DFT results

PET-OMat-S (machine-learned potential) gives Ga6AlP3As4 (No. 160) (+3% strain along the [11-20] axis, no transverse cell relaxation) an E(ε) − E(0) of 7.775 meV per atom and a uniaxial stress (+ tensile, − compressive) of 3.591 GPa.
PBEsol gives Ag6GeCrS8 (No. 6) (ε_biax = -2% in the (010) plane) an E(ε) − E(0) of 3.975 meV per atom and a mean biaxial stress (tension positive) of -1.486 GPa.
PBEsol predicts that Pb3Sn2S2Se3 (No. 160) (ε_biax = +3% in the (001) plane) has an E(ε) − E(0) of 9.540 meV per atom and a mean biaxial stress (tension positive) of 1.743 GPa.
rigid-ion Morse (force field) gives scandium aluminate (No. 155) (ε_biax = +0.75% in the (10-10) plane) an E(ε) − E(0) of 1.360 meV per atom and a mean biaxial stress (tension positive) of 2.853 GPa.